{"compound": "AlMe3 adsorbed on fluorinated bixbyite In2O3(111), with 10.1 F per nm²", "system": "coverage 0.56 per nm², intact", "method": "ωB97M-V//r²SCAN+rVV10", "remark": "not checked against measurements; partly dissociated, with a bond stretched by over 18%; one of several forms of this termination; at best metastable, as a reacted form is lower in r2SCAN+rVV10", "adsorption energy (against half a free Al2Me6 molecule) [eV]": -1.70}